A (101̄1)-oriented surface of Ag₂Al₂Cu [R3̄m, rhombohedral] (film thickness 7.4 Å) was studied in HISS, where its N(E) within ~0.2 eV of EF equals 0.365 states/eV per atom.